Computed values

Cs3Au3As2 (R-3m), 197Au Mössbauer spectrum | r2SCAN+rVV10 | gold quadrupole splitting Δ: -5.48 mm/s | V_zz(Au): -51.6 ×10²¹ V/m² | Au quadrupolar asymmetry parameter η_Q: 0.12
AuYCsTe3 (Cmcm), 197Au Mössbauer spectrum | r2SCAN+rVV10 | gold quadrupole splitting Δ: -1.05 mm/s | V_zz(Au): -9.00 ×10²¹ V/m² | Au quadrupolar asymmetry parameter η_Q: 0.78